First-principles data

compound & case & theory & remark & result \\
\hline
bare, unpassivated NiSi(010) (space group No. 62, Pnma setting, b shortest) & surface Ni atom (bonded to 4 Si, and to S of the adsorbate; 0.2 Å above the adsorbate-free surface's top heavy atom) beside intact adsorbed MeSH, surface coverage 0.89 nm⁻² & r2SCAN ΔSCF on r2SCAN+rVV10 geometries & its lab check passed, but had no case like this; the thin slab distorts; the surface is metastable, as it has a lower form; at best metastable, as a reacted form is lower & Ni 2p3/2 core-level shift with respect to the substrate line -0.67 eV; initial-state contribution to the Ni 2p3/2 core-level shift relative to the substrate peak -0.63 eV; relaxation contribution to the Ni 2p3/2 chemical shift with respect to the substrate peak -0.04 eV \\
a free-standing (001) film of 6 cation layers cut from polar orthorhombic (Pca21) Hf0.5Zr0.5O2 & polar axis c, Hf and Zr in alternate planes, 1×2 cell, with 2 × (OH⁻ added on the positive face and H⁺ added on the negative face), doped with 1 La for Hf and 1 interstitial H per 53 Å² cell, dopants in the middle layers & r2SCAN+rVV10 & not checked against measurements; includes a lasting rearrangement of the host; sensitive to the arrangement of H; its sign can depend on which middle layer the dopants took & change in the vacuum level difference across the slab relative to the undoped slab (positively polarised face minus negatively polarised face) -0.99 eV \\
layered hexagonal AlN alloyed with Sc (50% of the cation sublattice), flat layers imposed & lattice-matched in plane to wurtzite (0001), biaxially strained by 0%, one SQS supercell (Al24Sc24N48) & HSE06 on r2SCAN+rVV10 geometries & this method missed its lab check & computed Eg (counting any defect levels) 2.0 eV \\
bare NiAl(110) & surface Al atom (bonded to 6 Ni and 3 Al, and to O of the adsorbate; 0.2 Å above the adsorbate-free surface's top heavy atom; one of 2 alike) beside intact adsorbed CO2, coverage 1.08 per nm² & r2SCAN ΔSCF on r2SCAN+rVV10 geometries & its lab check passed, but had no case like this; its calibration, in a metal, may not carry over; at best metastable, as a reacted form is lower & Al 2p3/2 BE (vs. EF, one-point calibration to experiment) 73.01 eV \\
initially bare Ni(110), after adsorbing 1.5 H per nm² & 0.68 nm² cell & r2SCAN+rVV10 & its electronic state is in doubt & N_broken (back bonds, per cell) 0.0 \\
amorphous oxide with a metal composition of In:Ga:Zn = 1:4:1 & O atom (neighbours Ga at 1.84 Å (which has 5 O), Ga at 2.09 Å (6 O), In at 2.20 Å (5 O), Ga at 2.25 Å (4 O); 2.43 Å from the defect) at an O vacancy (charge 0; the missing O was bonded to 3 Ga; nearest metals Ga at 1.5 Å, Ga at 1.7 Å, Ga at 2.3 Å, Ga at 3.1 Å and Zn at 3.1 Å) & r²SCAN & such values missed their lab check; a learned potential made the glass & oxygen-17 quadrupolar coupling C_Q 2.61 MHz; ηQ 0.20 \\
free-standing 2H-MoSe2 monolayer with Ru at the Mo site & - & r2SCAN+rVV10 + SOC & such values missed their lab check & ε(2+/+) − Ev -0.31 eV; Ec − ε(2+/+) 1.78 eV; ε(+2/+1) − E_vac -5.79 eV; ε(+/0) − Ev 0.51 eV; Ec − ε(+/0) 0.96 eV; ε(+1/0) − E_vac -4.97 eV \\
oxidation of the Ge–Si bond in Ge(OSiH3)2(SiH3)-SiH3 (a cluster model of SiGe beneath its native oxide) by HO2⁻ in aqueous solution & +3 explicit H₂O, c(etchant) = 1 mol/L, stepwise oxidation, alternative to the most favorable path found & ωB97M-V/C-PCM//B3LYP-D4 & this method missed its lab check; rough, as a constrained structure stands in for a saddle; ωB97M-V's barriers for Ge and SiGe are far above those from measured etch rates & effective activation Gibbs energy at 25 °C (maximum rise above the lowest preceding minimum, reactants included) 35.3 kJ/mol \\
Cl-terminated Si0.5Ge0.5(001)-(2×1), pseudomorphically strained to Si (−2.0%) & reaction SiH4(g) + Cl* → H* + SiH3Cl(g) (exchange with a surface group; the two bonds swap partners) at a surface Si atom, 2.36 nm² surface cell & ωB97M-V//r2SCAN+rVV10 with a CCSD(T) cluster correction & not checked against measurements; one random arrangement of the alloy & reactant adsorption energy (negative if bound) -0.15 eV; energy of reaction between isolated reactants and isolated products -0.04 eV; energy change from separated reactants to products still adsorbed on the surface -0.19 eV; E_des (product) 0.15 eV \\
gas-phase reaction Al(CH3CH(CH3)O)(C2H5)2 → Al(CH3CH(CH3)O)(C2H5) + C2H5 & - & ωB97M(2)//PBE0-D3(BJ) & not checked against measurements & ΔH_298K of reaction 324.1 kJ/mol \\
rutile magnesium fluoride & P at the F position (P_{F}) & r2SCAN with HSE06 band edges & an unsure finite-size correction; such peaks were too low in GaN & luminescence band maximum for radiative capture of an electron by the defect with charge +2 1.75 eV \\
gaseous SnH3(SiMe3) & - & PBE0-D3(BJ) & - & distance from the central Sn to the ligand H atom 1.716 Å; distance from the central Sn to the ligand Si atom 2.573 Å; q_IAO of the central Sn 0.35 e; central-atom Sn charge from Bader charge analysis 0.98 e \\
interstitial N at the coincidence interface of Pnma NiSi(010) with Ta-terminated WC-type TaN(0001) & areal solute density 1/1.42 nm⁻², commensurate 5:19 surface cells, θ = 7.4°, ε(TaN) = 3.5%, -3% & r²SCAN & not checked against measurements; an idealized interface, with no sites tried inside the TaN & ground-state-site segregation energy from an interstitial site in bulk NiSi (negative if energetically favourable) -2.75 eV \\
amorphous oxide with a metal composition of In:Ga:Zn = 3:1:1 & O atom (of a hydroxyl; neighbours Zn at 2.11 Å (which has 4 O), In at 2.26 Å (6 O), In at 2.28 Å (5 O); H at 0.977 Å; 0.98 Å from the defect) at interstitial H (charge +1; as a hydroxyl; nearest metals In at 2.6 Å, In at 2.7 Å, Zn at 2.9 Å, In at 2.9 Å and In at 3.1 Å) & r2SCAN with half a core hole & such values missed their lab check; a learned potential made the glass & chemical shift of the O K absorption edge onset vs. the same atom with the defect absent 2.49 eV; O K-edge NEXAFS centroid shift referenced to the same atom without the defect 1.49 eV \\
silicon (Si) & Si-Sb pair (Si_{i}–Sb_{Si}), charge 0, spin 1/2, about Cs symmetry, nucleus: Si with 4 Si at 2.29 to 2.44 Å, part of the defect, 3.05 Å from the atom with the most spin & DD-PBE0 on HSE06 geometries & the isotropic part lacks core polarization & isotropic part of the ²⁹Si hyperfine tensor -6.34 MHz; ²⁹Si dipolar hyperfine coupling T (A∥ = a_iso + 2T) -7.66 MHz \\
reaction CH2NH2* → CH2* + NH2* on Ni-terminated δ-Ni2Si(100) (axes b < a < c) & - & harmonic transition-state theory on r2SCAN+rVV10//rev-vdW-DF2 & the same calculation in rev-vdW-DF2 missed its lab check on barriers & log10 kf(200 °C) in s⁻¹ 1.4; log10 kf(300 °C) in s⁻¹ 3.6; log10 kf(400 °C) in s⁻¹ 5.1; log10 of the reverse rate constant in s⁻¹ at 300 °C, per site at unit coverages -0.2 \\
reaction TaH2(Cp)* → TaH(Cp)* + H* on Si-terminated TaSi2(10-12) & - & harmonic transition-state theory on r2SCAN+rVV10//rev-vdW-DF2 & the same calculation in rev-vdW-DF2 missed its lab check on barriers & log10 of the reverse rate constant in s⁻¹ at 300 °C, per site at unit coverages 9.6 \\
PH3 adsorbed on 4H-SiC(0001) with monolayer H termination of the top Si atoms & adsorbed as the whole molecule, 1.02 per square nanometre & r2SCAN+rVV10 & - & minimum nonbonded P(ads)···H(surf) distance 2.91 Å; maximum change in P–H bond length upon adsorption 0.001 Å \\
aqueous cleavage of the Zn-O bond of Zn(OH)(H2O)2-OIn(OH)2(H2O) (a cluster model of an oxide of In, Ga, Zn or Sn, such as IGZO or ITO) by H2O2 (keeping its O-O bond) & 3 additional explicit waters, etchant concentration 1 mol/L, via initial coordination of the entering group to the metal & ωB97M-V/C-PCM//B3LYP-D4 & this method missed its lab check; the metal has fewer neighbors than in many solids, so may react far more easily than its film; the metal may hold too few waters; ωB97M-V's barriers on metals are below measured ones; forms with a further bridge, which can be much lower, were left out & effective activation Gibbs energy at 25 °C (maximum rise above the lowest preceding minimum, reactants included) 35.9 kJ/mol; common logarithm of the transition-state theory (TST) rate per bond per second in 1 molar etchant at 25 °C 6.5 \\
cubic SiC (3C, F-43m) with 3.12% of the silicon atoms replaced by arsenic (1.5×10²¹ cm⁻³) & neutral dopants arranged periodically, fixed undoped r2SCAN cell, without spin-orbit interaction & LAK on r2SCAN geometries & not checked against measurements & ΔE_VBM (doped minus undoped, host cores aligned) -0.055 eV; spectral weight retained by the valence band edge 100 %; As contribution to the valence band maximum 0.6 %; CBM shift upon doping, with host-core alignment -0.094 eV; spectral weight retained by the conduction band edge 100 %; As contribution to the conduction band minimum 3.9 % \\
aqueous half-reaction [Mn(NH3)6]³⁺ + e⁻ ⇌ [Mn(NH3)6]²⁺ & - & PBE0-D3(BJ)/SMD//B3LYP-D4 with 12 explicit outer waters & the method's mean absolute error on like measurements is 0.19 V & standard half-cell reduction potential versus SHE 0.88 V \\
reaction Si2H6* → 2 SiH3* on Si-terminated tetragonal MoSi2(112) precovered with 16.9 Si per nm² & surface cell area 1.24 nm² & harmonic transition-state theory on RPBE//rev-vdW-DF2 & the layer has a lower arrangement that the search missed; the surface itself rearranges; counts from the reactant's rearranged layer & log10 γ at 300 °C, γ = reaction probability per gas-surface collision -13.9 \\
pre-reaction complex of the gas-phase ligand exchange WOCl4 + AlH3 → WH(O)Cl3 + AlH2Cl & spin singlet & ωB97X-D3(BJ) & - & Al-Cl internuclear distance for the bond formed in going from reactants to products 3.48 Å; Mayer bond order (MBO) of the Al–Cl bond created during the reaction 0.00 \\
amorphous InGaZnO4 of low density (4.75 g/cm³) & O atom (neighbours Zn at 1.92 Å (which has 4 O), In at 2.00 Å (4 O), In at 2.08 Å (5 O); 2.39 Å from the defect) at an O vacancy (charge +2; the missing O was bonded to 3 In; nearest metals In at 2.4 Å, In at 2.6 Å, In at 2.9 Å, Zn at 3.1 Å and In at 4.0 Å), 1 eV broadening, energy scale calibrated to ZnO's measured peak & r2SCAN with half a core hole & such values missed their lab check; a learned potential made the glass & O K-edge XANES onset energy at σ = 0.25 Mb 530.80 eV; normalized first moment of the O K-edge XAS spectrum over 528–548 eV 538.56 eV; O K-edge XANES peak energy (peak 1 of 2) 535.6 eV; energy of the 2nd of 2 peaks in the O K-edge XANES 543.2 eV \\